Calculated properties

WC run on (110) cubic gallium mononitride surface, film thickness 14.6 Å finished: ionization potential = 5.73 eV [experimental value: GaN (P63mc): ionisation energy 7.5 eV (p-type; sum of electron affinity and band gap)]